Simulation summary

electron-attachment-induced ligand dissociation of gaseous Fe(CO)3(thf) into Fe(CO)3⁻ and THF (thf: tetrahydrofuran) was studied in ωB97M-V//ωB97X-D3(BJ) (remark: not checked against measurements; a ground state's spin is unsure), where its reaction threshold energy from thermochemistry at 0 K equals -0.35 eV. Within DD-RSH-CAM, molybdenum replacing zinc in zincblende ZnS is found to have a 0–0 transition energy for hole capture starting from charge state 0 of 2.35 eV, a reorganisation energy λ for hole capture by a centre of charge 0 of 0.40 eV, an average phonon energy for hole capture in charge state 0 of 37 meV, a lower limit on the Huang–Rhys factor for hole capture by a center of charge 0 of 10.9, a classical barrier for nonradiative hole capture in charge state 0 of 2.36 eV and a peak photon energy emitted if hole capture by the 0 charge state is radiative of 1.95 eV. Within r2SCAN+rVV10, Hf0.5Zr0.5O2 with the monoclinic P21/c structure, Ba acceptors on 6.25% of the cation sublattice, O-site vacancies (3.12%) providing charge compensation (epitaxial constraint: polar phase (111), biaxial strain 0%, orientation of lowest energy for this phase, 1 SQS, Hf15Zr15Ba2O62) is found to have a Q_Bader(Ba), mean of 1.55 e, a Q_Bader(Hf), mean of 2.72 e, a Q_Bader(Zr), mean of 2.67 e and a Q_Bader(O), mean of -1.35 e. The recoil ejection of O from the surface of initially adsorbate-free Al(111) slab with O added at an areal density of 4.8 nm⁻² (0.83 nm² slab at 0 K, O launched at 9.763 eV along the outward normal from 0.01 Å below the top atom, 3 bonds to substrate Al, single run) was studied in r2SCAN molecular dynamics, where its height gained by the oxygen atom after 5.07 fs equals 0.54 angstrom, its height gained by the oxygen atom after 10.79 fs equals 1.07 angstrom, its height gained by the oxygen atom after 16.62 fs equals 1.51 angstrom, its height gained by the oxygen atom after 25.4 fs equals 2.04 angstrom, its height gained by the oxygen atom after 36 fs equals 2.57 angstrom and its height gained by the oxygen atom after 46.19 fs equals 3.01 angstrom. the aqueous cleavage of the Si-Ge bond of Si(GeH3)(OH)2-GeH3 (a cluster model of SiGe) by OH⁻ (2 further explicit waters, etchant at 1 mol/L, associative path) was studied in r2SCAN-D4/SMD//B3LYP-D4 (remark: this method missed its lab check; the change with temperature is unreliable; ωB97M-V's barriers for Ge and SiGe are far above those from measured etch rates), where its log10 of the reaction rate per bond in 1/s from the Eyring equation at 80 °C with 1 M etchant equals 4.5. Within rev-vdW-DF2, RhCl(CO)2* ⟶ RhCl(CO)* + CO* on Al/Rh-terminated RhAl(110) with a CH3 areal density of 5.9 per nm² (A = 1.01 nm²) (remark: this method missed its lab check on clean surfaces' barriers; it may split as it lands) is found to have an E_a from the adsorbed reactant of 0.30 eV. Interstitial hydrogen next to yttrium replacing hafnium in ferroelectric orthorhombic HfO2 (charge +1, spin 1/2, about C1 symmetry, nucleus: Hf with 7 O at 2.09 to 2.25 Å, 2.1 Å from the atom with the most spin) was studied in DD-PBE0 on HSE06 geometries (remark: the electron may be partly the host's own), where its spin density integrated over the atom's Voronoi cell equals -0.010 electrons. Within HSE06 ΔSCF on r2SCAN+rVV10 geometries, a Sn atom (in C6H18N3Sn; bonded to 3 N, and to Si of the surface) of the adsorbed product of the step Si-H* + Sn(NMe2)4 → Si-Sn(NMe2)3* + HNMe2 on Si0.5Ge0.5(100)-2×1 with 1 ML of H (one on every dimer atom) (θ = 0.82 nm⁻²) (remark: its lab check passed, but had no case like this; one random arrangement of the alloy; its calibration, in a metal, may not carry over; the product may have lower forms) is found to have a binding energy E_b of the tin 3d5/2 level with respect to the vacuum level of the surface without adsorbates (calibrated to one measured line) of 490.21 eV. Within HSE06 hybrid DFT, O-deficient site (V_O) with 2 F added, close to the a-HfO2/a-InGaZnO4 interface (distance from interface 2 into the amorphous InGaZnO4: 2.0 Å) (remark: one site in one model; a nearby site is lower; a lower state of another sort isn't counted; a lower structure may be missing; not checked against measurements) is found to have an energy required to remove 2 F as free atoms, with E_F at the CBM of amorphous InGaZnO4 of 8.16 eV. The etch step (*Ge)2(*GeH)Ge• + NF3(g) → (*Ge)2(*GeH)GeF + NF2(g) (the dangling bond taking F from NF3) on Ge(100)-(2×1):H with one H per dimer atom (in-plane cell area of 1.28 nm²) was studied in rev-vdW-DF2//r2SCAN+rVV10 (remark: not checked against measurements), where its energy change on adsorption of the intact reactant (negative if bound) equals -0.14 eV, its ΣE(isolated products) − ΣE(isolated reactants) equals -2.04 eV, its relative energy of the adsorbed product state (separated reactants = 0) equals -2.17 eV and its desorption energy E_des of the volatile product equals 0.13 eV. tetragonal (P42/nmc) Hf0.5Zr0.5O2 with Y on 3.12% of the cation sites and H on 1.56% of the anion sites (stress-free, one quasi-random Zr16Hf15YO63H cell) was studied in r2SCAN+rVV10, where its Q_Bader(Zr), mean equals 2.69 e. Within r2SCAN meta-GGA, Si substituting for Pt at the (111) coherent twin boundary in Pt (No. 225) (remark: not checked against measurements; a lower structure may be missing) is found to have an E_seg at the site nearest the fault plane, negative for binding of -0.040 eV. oxygen vacancy with incorporated nitrogen near the interface between amorphous Al2O3 and the amorphous InGaZnO4 beneath it (distance from interface 1 into the amorphous Al2O3: 2.0 Å) was studied in TASK (remark: one site in one model; the defect moves or rebonds away from this site; includes a wider rearrangement of the stack; an unsure charge correction; the same calculation in HSE06 missed its lab check), where its thermodynamic charge-state transition energy (+5/+4) measured from the valence band top of amorphous InGaZnO4 equals 0.70 eV and its thermodynamic charge-state transition energy (+4/-1) measured from the valence band top of amorphous InGaZnO4 equals 0.86 eV. Within r2SCAN meta-GGA, Cl bound to the Ir vacancy in IrO2 (No. 136) (Cl in 4-fold O coordination) (remark: not checked against measurements) is found to have an interstitial Cl–vacancy binding energy without zero-point correction (positive = attractive) of 3.91 eV and a vacancy trapping energy of interstitial chlorine with zero-point correction (positive when trapping is favorable) of 3.92 eV. gaseous TaOCl (name: chlorooxotantalum) was studied in binary-encounter-Bethe (BEB) theory on G0W0 levels//ωB97X-D3(BJ) (remark: not checked against measurements; a ground state's spin is unsure; spin-contaminated; lacks the spin-orbit correction), where its peak electron-impact total ionization cross section (TICS) equals 10.1 Å² and its peak position of the electron-impact ionization cross section equals 71 eV. the aqueous cleavage of the Si-N bond of Si(NHSiH3)(NH2)2-NHSiH3 (a cluster model of silicon nitride) by HO2⁻ (keeping its O-O bond) (3 further explicit waters, etchant at 1 mol/L, associative path) was studied in PBE0-D3(BJ)/SMD//B3LYP-D4 (remark: this method missed its lab check; in ωB97M-V/SMD it lies below a neighboring minimum, so is no barrier from that side), where its G(TS1) − G(separated reactants) for Si–O formation at 25 °C equals 39.6 kJ mol⁻¹. Within ωB97M-V/SMD//B3LYP-D4, aqueous-phase Si–O bond scission in the SiO2 cluster model Si(OH)F2-OSi(OH)3 by HO2⁻ without O–O cleavage in the anion (3 extra explicit H2O, [etchant] = 1 M, associative pathway) (remark: this method missed its lab check) is found to have a ΔG of the reactant complex vs. separated reactants (25 °C) of -45.9 kJ mol⁻¹, a Gibbs energy of activation for TS1 measured from the separated reactants (Si-O formation and H transfer, 25 °C) of -5.9 kJ mol⁻¹, a Gibbs free energy of the first intermediate (adduct) relative to the separated reactants at 25 °C of -46.1 kJ mol⁻¹, a G(TS2) − ΣG(isolated reactants) for the Si–O bond-forming step at 25 °C of -9.3 kJ mol⁻¹, a Gibbs free energy of the second intermediate (adduct) relative to the separated reactants at 25 °C of -16.8 kJ mol⁻¹ and a Gibbs energy ΔG of transition state 3 (involving 3 hydrogen transfers) at 25 °C referenced to the reactants at infinite separation of 16.0 kJ mol⁻¹. Within rev-vdW-DF2, an ordered monolayer of the silanetriol C6H3F5O3Si (O-H* + R-Si(OH)3 → O-Si(OH)2R* + H2O, R = pentafluorophenyl) on OH-saturated 4H-SiC(0001), each outermost Si carrying one OH (remark: not checked against measurements; on the hexagonally stacked one of this polytype's two terraces; the silanes aren't cross-linked; a small difference, which magnifies errors) is found to have a differential reaction energy per molecule from 3.05 to 3.49 molecules/nm² (negative = favorable) of 2.4 eV and a differential reaction energy per molecule from 3.49 to 4.07 molecules/nm² (negative = favorable) of 2.4 eV. the dissociation SiH3CH3* → SiH2CH3* + H* on the mixed Ru/Si-terminated RuSi(110) surface (CsCl structure) precovered with 2.1 tmm per nm² (0.97 nm² cell, tmm: trimethylenemethane) was studied in harmonic transition-state theory on rev-vdW-DF2 (remark: this method missed its lab check on clean surfaces' barriers; it may split as it lands), where its log10 of the forward rate constant in s⁻¹ at 200 °C equals 8.6, its log10 of the forward rate constant in s⁻¹ at 300 °C equals 9.4 and its log10 of the forward rate constant in s⁻¹ at 400 °C equals 9.9. The O atom (of those within 4 Å) whose 1s level changes most at an O vacancy (charge 0) in amorphous InGaZnO_x (In/Ga/Zn molar ratio 3/2/1) was studied in r2SCAN with half a core hole (remark: such values missed their lab check; a learned potential made the glass; some sites may ionize in a larger cell; some sites aren't minima in HSE06; some sites include a lasting rearrangement of the glass), where its center of gravity of the O K-edge absorption from 528 to 548 eV (mean of the 3 sites coordinated to 3 In, 1 eV broadening, energy scale calibrated to the measured ZnO peak) equals 538.29 eV, its center of gravity of the O K-edge absorption from 528 to 548 eV (mean of the 7 sites coordinated to 1 In, 1 Ga and 1 Zn, with 1 eV broadening, energy scale calibrated to the measured ZnO peak) equals 538.75 eV, its chemical shift of the O K-edge NEXAFS onset from the same atom's defect-free value, mean across 32 sites equals -0.39 eV, its ΔE_onset (O K-edge XAS, same atom with defect minus without, min over 32 sites) equals -1.06 eV, its chemical shift of the O K absorption edge onset relative to the same atom with no defect (top of the range over 32 sites) equals 0.24 eV and its 1σ(ΔE_onset) for O K-edge absorption over 32 sites equals 0.34 eV. Within LAK on r2SCAN geometries, the O atom (of those within 4 Å) whose 1s level changes most at an O vacancy holding one H (charge -1; with two electrons trapped on metals) in InGaZnO4 (amorphous, quench rate = 3 K/ps) (remark: such values missed their lab check; a learned potential made the glass; some sites may ionize in a larger cell; some sites include a lasting rearrangement of the glass; most sites are probably less stable than at charge +1) is found to have a mean absolute nuclear quadrupole coupling constant C_Q of oxygen-17 across 29 sites of 3.74 MHz, a minimum absolute nuclear quadrupole coupling constant C_Q of oxygen-17 among 29 sites of 1.58 MHz, a ¹⁷O C_Q magnitude (max of 29 sites) of 5.86 MHz, a 1σ scatter of absolute ¹⁷O C_Q values over 29 sites of 1.23 MHz, a mean magnitude of the ¹⁷O quadrupolar coupling constant C_Q over the 3 sites coordinated by 2 Ga and 1 Zn of 3.81 MHz and a mean magnitude of the ¹⁷O quadrupolar coupling constant C_Q over the 3 sites coordinated by 1 Ga and 2 Zn of 4.93 MHz. The recoil ejection of N from the surface of GaN(0001), with H on three in four of the top Ga atoms (N recoil perpendicular to and away from the surface, site 2.31 Å below the outermost atom, 4 N–Ga surface bonds, cell area 1.05 nm², 0 K) was studied in r2SCAN meta-GGA, where its average N-Ga bond length to the surface before the kick equals 1.95 angstrom, its Bader charge on the kicked N atom before the kick equals -1.58 e and its pre-recoil average Bader net charge of the gallium atoms bonded to it equals 1.50 e. the exchange reaction Ta(CH3)3Cl2(g) + GeH4(g) → TaH(CH3)3Cl(g) + GeH3Cl(g) was studied in ωB97X-D3(BJ), where its entropy of activation at 298 K and 1 bar (singlet pathway, from separated reactants) equals -150.9 J/(mol K) and its zero-point energy of the singlet transition state relative to the separated reactants equals 8.1 kJ mol⁻¹. Within r2SCAN meta-GGA, palladium replacing indium in bixbyite In2O3 (No. 206) (In site, CN = 6 (O), d_avg = 2.18 Å, M = 0 μB (q = +1), 1 μB (q = 0)) (remark: one charge would lose its carrier to a band) is found to have a generalised configuration coordinate offset ΔQ between the +1 and 0 charge states of 2.08 amu^½ Å and a maximum displacement of any atom between the q = +1 and q = 0 geometries of 0.24 angstrom. Within HSE06 hybrid DFT, interstitial platinum in GaAl7N8 (No. 8) (ordered alloy) (remark: a lower state may be missing; not converged with the cell's size; spin-orbit coupling matters here, and is left out; less sure for a partly filled d or f shell; the host's gap may be too narrow; this method missed its lab check) is found to have a (+/0) level relative to the valence band maximum of 1.81 eV and a (+/0) level's depth below the conduction band minimum of 3.42 eV. Within DFT (PBEsol), a single additional Cl atom in Al3Hf (No. 139) (on the Al sublattice, displacing the host Al, D0_22 type) (remark: not checked against measurements; may not be converged with the cell's size) is found to have a ΔE_f relative to the most stable Cl site (Al-rich limit set by E_f = 0 for a native defect) of 1.12 eV, a ΔE_f relative to the most stable Cl site (Hf-rich limit set by E_f = 0 for a native defect) of 1.40 eV and a formation energy relative to the most stable Cl site, at the midpoint of the chemical potential range of 1.03 eV. N on O's site in rhombohedral LaAlO3 (R-3c) (charge +3, C1 symmetry, atom: the defect's N, with 2 O, 1 Al and 2 La as neighbours) was studied in r2SCAN meta-GGA, where its largest principal self-force constant with all other atoms frozen equals 27.6 eV/Å², its self-force constant along the middle principal axis with the rest of the lattice frozen equals 20.9 eV/Å² and its smallest eigenvalue of the on-site force-constant matrix with all other atoms held fixed equals 14.8 eV/Å². Within HISS, interstitial O near the interface of HfO2 on Si(001) (0.5 Å into the amorphous HfO2 from interface 1, the upper (001) face of Si against HfO2, bonded to 1 Hf + 2 Si at charge 0, bonded to 1 Hf + 1 Si at charge -2) (remark: one site in one model; one charge is only metastable; includes a wider rearrangement of the stack; its rebonding leaves an atom further out short of a bond; not converged with the cell's size; the same calculation in HSE06 missed its lab check) is found to have an energy of the -1/-2 charge transition level above the valence-band maximum of silicon of -0.44 eV. Within HSE06 hybrid DFT, oxygen vacancy in amorphous mixed In–W oxide, metal ratio In:W = 14:1 (averaged over 3 sites with 1 In neighbours around the O site, E_F at the CBM, relative to ½O2) (remark: a learned potential made the glass; not checked against measurements; single trapped electrons weren't searched, and may be lower in hybrids) is found to have a formation energy at charge +2 of 1.89 eV. Within harmonic transition-state theory on optB88-vdW//rev-vdW-DF2, (CH3)2NNH2* dissociation into N(CH3)2* and NH2* on F-precovered Rh(111) (9.9 F/nm²) (A = 1.01 nm²) (remark: the same calculation in rev-vdW-DF2 missed its lab check on clean surfaces' barriers; the barrier may be too high, as the path starts above the reactants' lowest state; any barrier to entering the layer is left out; may be too fast, as any rise to the separated fragments isn't counted) is found to have a log10 of the reactive uptake coefficient at 300 °C, excluding site blocking by the layer of 0.0. the oxygen-vacancy–hydrogen complex near the interface of Al2O3-capped Al0.25Ga0.75N(0001) (a-Al2O3/Al0.25Ga0.75N(0001) Ga-face, interface 1, 0.8 Å into the a-Al2O3) was studied in HSE06 hybrid DFT (remark: one site in one model; shallow levels aren't counted; the passivant doesn't stay bonded at the defect; a nearby site is lower; a lower state of another sort isn't counted), where its lowest-energy charge state with the Fermi level at the Al0.25Ga0.75N valence band edge equals 3 e and its most stable defect charge when the Fermi energy is at the bottom of the Al0.25Ga0.75N conduction band equals 1 e. The reaction HI(g) → I(surface) + 1/2 H2(g) on I-adsorbed Ru(10-10) (θ = 2.2 I/nm², initially adsorbate-free surface) (cell area 0.92 nm²) was studied in RPBE//r2SCAN+rVV10 (remark: r2SCAN+rVV10 missed its lab check; r2SCAN+rVV10's magnetism here may be an artefact), where its coverage-averaged reaction energy, 0 → this coverage equals -1.86 eV.